Calculated properties

Formula; Symmetry; Case; Functional; Bader charge of Se (ground state) [e]; Change in the Bader charge of Se (from the perfect crystal) [e]
zinc-blende ZnSe; F-43m, cubic; complex of a Zn monovacancy and Li incorporated on the Zn sublattice, charge -1, atom: Se with 1 Se at 2.43 Å and 2 Zn at 2.49 Å, 1.9 Å from the defect; r²SCAN; -0.38; 0.42